First-principles data

KLiZnSe₂ (space group #119) was studied in DFT-r2SCAN, where its optical dielectric constant equals 4.65, its frequency of the lowest-lying optic mode at the zone centre equals 77 cm-1 and its maximum zone-center phonon frequency with LO-TO splitting equals 399 cm-1.
Ba₄OI₃Cl₃ (space group #186) was studied in r2SCAN+rVV10, where its magnetic moment per atom equals 0.00 Bohr magnetons per atom.